{"compound": "Fm-3m Ni(111) on P63mc GaN(0001)B, fit 2", "method": "r2SCAN+rVV10", "remark": "this method failed a lab check: work of separation", "interfacial work of separation [J/m²]": 2.92}
{"compound": "PbClF(001)/PdSe2(001) junction", "method": "r2SCAN+rVV10", "interfacial work of separation [J/m²]": 0.392, "shortest film–substrate distance [Å]": 3.33, "interface dipole potential [eV]": 0.211}
{"compound": "Pm-3m KZnF3(110) on Pm-3m SrTiO3(110), fit 2", "method": "r2SCAN+rVV10", "interfacial work of separation [J/m²]": 2.20, "shortest film–substrate distance [Å]": 1.94, "interface dipole potential [eV]": 0.384}
{"compound": "F-43m CuI(110) on F-43m CdS(110)", "method": "r2SCAN+rVV10", "interfacial work of separation [J/m²]": 0.853, "shortest film–substrate distance [Å]": 2.21, "interface dipole potential [eV]": -0.102}